According to r2SCAN meta-GGA, Bi2In3AgAu3 (space group C2221, No. 20) (in the Au3AgIn3Sb2 lattice) (remark: doubtful: the result may have an error that comes from the set-up or the analysis) has an average distance from the Bi site to the atoms in its nearest-neighbour shell of 3.075 Å.